Computed values

compound; symmetry; functional; remark; mixing energy relative to LiMoO₂ and LiCrO₂ in the R3̄m structure [meV atom⁻¹]
monoclinic Li₃CrMo₂O₆; C2/m, No. 12; optB86b-vdW; "not the ground state; doubtful: it includes the strain energy of another functional's geometry"; 44.48